DFT results

| Crystal | System | Theory | Remark | Result |
|---|---|---|---|---|
| Br-Si(100)(2×1) with one Si-Br bond on each dimer atom | one impact of a neutral 35 eV Ar atom, incident along the normal, aimed at a point 0.1 Å from the highest Si atom, on a line that passes 0.77 Å from Br 2.1 Å above the top and 0.10 Å from Si at the top, slab at 0 K | r2SCAN molecular dynamics | one trajectory, not a mean | kinetic energy of the retained atoms at the end of the 536 fs run 7.99 eV; end-of-run PE gain (after 536 fs) 12.30 eV; accumulated damping loss E_damp to the surrounding solid at the last time step (t = 536 fs) 10.02 eV |
| bare (100) face of W | one impact of a neutral 25 eV He atom, incident along the normal, on a line that passes 1.87 Å from W at the top and 1.94 Å from W at the top, slab at 0 K | r2SCAN molecular dynamics | one trajectory, not a mean | kinetic energy of the retained atoms at the end of the 97 fs run 1.09 eV; end-of-run PE gain (after 97 fs) 1.00 eV; accumulated damping loss E_damp to the surrounding solid at the last time step (t = 97 fs) 0.02 eV |